Calculations on Mg3RuPd2InGa2 in Amm2, orthorhombic with BEEF-vdW yield a formation energy of -0.4 eV/atom.
With PBEsol, we obtain for Au4Ni2Li3 in C2/m, monoclinic a density of states within about 0.2 eV of the Fermi level of 0.475 states/eV per atom.